Compound	System	Functional	Remark	Energy gain per atom on clustering of isolated adatoms (positive if clustering is favourable) [eV]	Adatom detachment energy (one atom, final state an isolated adatom) [eV]	Energy released per atom on forming the adsorbed cluster from free gas-phase atoms (positive if exothermic) [eV]	Dissociation energy into adsorbed 4-atom and 2-atom clusters [eV]	Dissociation energy into adsorbed 3-atom and 3-atom clusters [eV]
a 6-atom Sb cluster on Ti(0001)	lowest form found, unreacted with the surface	DFT (PBEsol)	the same calculation in r2SCAN+rVV10 missed its lab check; a larger cell may hold a lower, longer shape; the program warned about an electronic state; the slab's magnetism may be an artefact	-0.05	-0.12	4.79	-0.12	-0.26